r2SCAN+rVV10 on rescaled rev-vdW-DF2 geometries run on substitutional Zr at a top-layer Al site of the Al/Sc-terminated Al3Sc(111) surface (remark: the same calculation in rev-vdW-DF2 missed its lab check on pure metals) finished: E_f(Zr_Al) with respect to solid Zr and Al = 0.81 eV, energy of segregation from the corresponding site 4.9 Å deep to this site (negative if favorable) = -0.39 eV
ωB97M-V//ωB97X-D3(BJ) run on OH⁺ + Zr(OH)3 + 2e⁻ fragmentation channel of gas-phase Zr(OH)4 under electron impact (remark: not checked against measurements) finished: thermodynamic energy threshold E_thr at 0 K = 18.36 eV
r2SCAN on HSE06 geometries run on α-alumina (space group R-3c, no. 167), H at an interstitial site next to a substitutional Mg impurity at the Al site (H_{i}–Mg_{Al}), charge +1, spin 1/2, about C1 symmetry, nucleus: O with 3 Al at 1.80 to 1.84 Å, 2.67 Å from the atom with the most spin (remark: this charge is never the stable one) finished: e²qQ/h for ¹⁷O = 3.55 MHz, net unpaired spin inside the atomic Voronoi polyhedron = 0.045 electrons
r2SCAN+rVV10 on rev-vdW-DF2 geometries run on bare W(110) surface, ordered monolayer of the carboxylic acid C12H24O2 (R-COOH → RCOO* + ½ H2, R = undecyl) (remark: this kind of calculation missed its lab check; at one density or more, a carboxylate has bent over, and binds through its carbon too) finished: surface coverage that minimizes the energy per molecule (out of 3.54, 4.04 and 4.72) = 3.54 molecules/nm²
B3LYP-D4/C-PCM run on intermediate in the aqueous oxidation of the Si-Si bond of SiH2(OH)-Si(SiH3)2GeH3 (a cluster model of SiGe) by HO2⁻, 3 further explicit waters, etchant at 1 mol/L, multistep oxidation; at this point: adduct finished: d(Si–Si) for the bond to the leaving group = 2.400 Å
DFT (r2SCAN) run on zinc oxide, substitutional As impurity at the O site (As_{O}) finished: net atomic charge of As from Bader analysis, defect charge state +3 = 0.83 e, net atomic charge of As from Bader analysis, defect charge state +1 = -0.40 e, net atomic charge of As from Bader analysis, defect charge state 0 = -0.67 e, net atomic charge of As from Bader analysis, defect charge state -1 = -0.92 e
PBEsol ΔSCF on r2SCAN+rVV10 geometries run on α-cristobalite SiO2(101) with 4.9 NH2 per nm², C atom (in C9H24HfN3; bonded to 2 H, N and C; one of 3 alike) of the adsorbed product of the step N-H* + Hf(NEtMe)4 → N-Hf(NEtMe)3* + HNEtMe, coverage 0.61 per nm² (remark: its lab check passed, but had no case like this; one of several forms of this termination; the surface is metastable, as it has a lower form; the product may have lower forms) finished: BE(C 1s) relative to E_vac of the surface prior to adsorption (single-line experimental calibration) = 289.85 eV
rev-vdW-DF2 run on Al_Mo defect 3.1 Å beneath the Si-terminated surface of tetragonal MoSi2(112) (remark: this method missed its lab check on pure metals) finished: E_f(Al_Mo) with respect to solid Al and Mo = 2.51 eV, energy of segregation from the corresponding site 5.0 Å deep to this site (negative if favorable) = -0.28 eV
hybrid DFT (HSE06) run on IGZO (space group P2/m, no. 10), O vacancy next to a substitutional Si impurity at the Ga site (V_{O}–Si_{Ga}), cation-ordered structure, O site coordinated by 2 Ga + 2 Zn, average distance 1.99 Å, total magnetic moment 1 μB for q = +2 and 0 μB for q = +1, metastable configuration for q = +2 (remark: one charge is never the lowest (negative U); the pair isn't bound at some charges) finished: configuration-coordinate difference ΔQ between the q = +2 and q = +1 equilibrium geometries = 4.98 amu^½ Å, maximum atomic displacement between charge states +2 and +1 = 0.30 Å
ωB97M-V//PBE0-D3(BJ) in PySCF run on the gas-phase reaction B(OH)3 → B(OH)2 + OH (remark: not checked against measurements) finished: bond-breaking enthalpy at 298 K = 617.8 kJ mol⁻¹
RPBE run on intergranular diffusion of Zn along the Σ9 (221)[1-10] symmetric tilt boundary in fcc Al (remark: the same calculation in r2SCAN missed its lab check) finished: activation energy for migration of the Zn–vacancy pair on Al sites along [1-10] = 0.32 eV, activation energy for migration of the Zn–vacancy pair on Al sites along [11-4] = 0.41 eV, migration activation energy E_m of interstitial(cy) Zn parallel to [1-10] = 0.35 eV, migration activation energy E_m of interstitial(cy) Zn parallel to [11-4] = 0.68 eV
DFT (PBEsol) run on antipolar orthorhombic (Pbca) ZrO2 doped with 6.25 cat.% Al, charge-compensated by oxygen vacancies on 1.56% of the O sites, Zr30Al2O63 SQS supercell, one configuration, matched to the polar phase's (001) plane at +1% biaxial strain, own lowest-energy orientation (remark: not checked against measurements) finished: shortest pseudocubic lattice parameter = 4.968 Å, intermediate-length cell edge in the pseudocubic setting = 5.084 Å, long-axis lattice parameter of the pseudocubic cell = 5.293 Å
PBE0-D3(BJ)//ωB97X-D3(BJ) run on gaseous CClBrI, name: bromochloroiodomethyl radical (remark: not checked against measurements) finished: vertical ionization energy = 8.00 eV, vertical electron affinity = 0.96 eV, adiabatic electron affinity = 2.12 eV, E(neutral) − E(anion) at the anion's equilibrium geometry = 3.06 eV
r2SCAN with semicore states run on amorphous In-Ga-Zn oxide (In:Ga:Zn = 1:3:6), O atom (bonded to 1 In, 1 Ga and 2 Zn at 1.83 to 2.47 Å), defect-free, quenched sample 1 (remark: such values missed their lab check; a learned potential made the glass) finished: electric quadrupole coupling constant C_Q of the O-17 nucleus = 2.92 MHz
RPBE run on IrSi (space group Pnma), Ir vacancy (remark: the same calculation in r2SCAN missed its lab check on diffusion in compounds; the perfect crystal would probably distort at 0 K; a lower path may exist; the crystal distorts easily, so it may depend on the cell; may not be converged with the cell's size) finished: diffusion activation energy Q along the a axis, defect formation plus migration, stoichiometric composition at 300 °C = 4.33 eV, activation energy for diffusion along b (formation + migration), stoichiometric crystal at 300 °C = 4.38 eV, Q∥c (formation plus migration), stoichiometric crystal at 300 °C = 4.49 eV
B2GP-PLYP-D3(BJ)//ωB97X-D3(BJ) run on the gas-phase ion-pair formation e⁻ + ZrCpBr2 → ZrBr2⁺ + Cp⁻ + e⁻ (remark: not checked against measurements) finished: thermodynamic energy threshold E_thr at 0 K = 10.23 eV